{"formula": "NbWO4", "sg": "Cmmm, No. 65", "case": "under biaxial strain of +2.4% in the (001) plane", "xc": "PBE", "longest distance from W to its first shell of neighbours [Å]": 2.066, "strain normal to the (001) plane [%]": -1.578}
{"formula": "ZrTiWSi6", "sg": "P2", "case": "+0.75% biaxial strain in the (001) plane", "xc": "r2SCAN", "longest distance from W to its first shell of neighbours [Å]": 2.809, "strain normal to the (001) plane [%]": -0.303}
{"formula": "TaW7", "sg": "C2/m, No. 12", "case": "under biaxial strain of -2.25% in the (001) plane", "xc": "PBEsol", "longest distance from W to its first shell of neighbours [Å]": 2.804, "strain normal to the (001) plane [%]": 2.251}
{"formula": "W2MoSi6", "sg": "C2/m, No. 12", "case": "[001] axis strained uniaxially by +2.4%", "xc": "PBE", "longest distance from W to its first shell of neighbours [Å]": 2.645, "mean transverse strain [%]": -0.446}
{"formula": "TaNbW2C4", "sg": "P2/m, No. 10", "case": "under biaxial strain of +1% in the (100) plane", "xc": "r2SCAN", "longest distance from W to its first shell of neighbours [Å]": 2.210, "strain normal to the (100) plane [%]": -0.842}
{"formula": "WMo3S8", "sg": "Cm, No. 8", "case": "[010] axis strained uniaxially by +1%", "xc": "PBE+D3(BJ)", "longest distance from W to its first shell of neighbours [Å]": 2.410, "mean transverse strain [%]": -0.208}
{"formula": "WPdSi", "sg": "Pnma, No. 62", "xc": "PBE", "longest distance from W to its first shell of neighbours [Å]": 3.306}
{"formula": "huanzalaite (MgWO4)", "case": "under biaxial strain of +0.8% in the (100) plane", "xc": "PBEsol", "longest distance from W to its first shell of neighbours [Å]": 2.127, "strain normal to the (100) plane [%]": -0.735}
{"formula": "W3MoSi8", "sg": "C2/m, No. 12", "case": "pressurized to 5 GPa", "xc": "PBEsol", "longest distance from W to its first shell of neighbours [Å]": 2.604, "change in volume [%]": -2.072}
{"formula": "WGeO4", "sg": "Pnna, No. 52", "xc": "r2SCAN", "longest distance from W to its first shell of neighbours [Å]": 2.086}
{"formula": "TaW2", "sg": "Fmmm", "case": "+1.2% uniaxial strain along [001]", "xc": "PBEsol", "longest distance from W to its first shell of neighbours [Å]": 2.801, "mean transverse strain [%]": -0.399}
{"formula": "Ta5WC6", "sg": "Cmmm", "xc": "PBE", "longest distance from W to its first shell of neighbours [Å]": 2.235}
{"formula": "W2GeSi3", "sg": "Cmmm, No. 65", "case": "[100] axis strained uniaxially by -1%", "xc": "PBEsol", "longest distance from W to its first shell of neighbours [Å]": 2.666, "mean transverse strain [%]": 0.210}
{"formula": "Ta2WCN2", "sg": "Pm, No. 6", "case": "[001] axis strained uniaxially by +3.6%", "xc": "r2SCAN", "longest distance from W to its first shell of neighbours [Å]": 2.165, "mean transverse strain [%]": -0.919}
{"formula": "WMo2S6", "sg": "Cm, No. 8", "case": "under biaxial strain of +3% in the (001) plane", "xc": "PBE+D3(BJ)", "longest distance from W to its first shell of neighbours [Å]": 2.420, "strain normal to the (001) plane [%]": -1.550}
{"formula": "W2RuFe3", "sg": "Ama2, No. 40", "case": "under biaxial strain of +0.5% in the (010) plane", "xc": "PBEsol", "longest distance from W to its first shell of neighbours [Å]": 2.934, "strain normal to the (010) plane [%]": -0.367}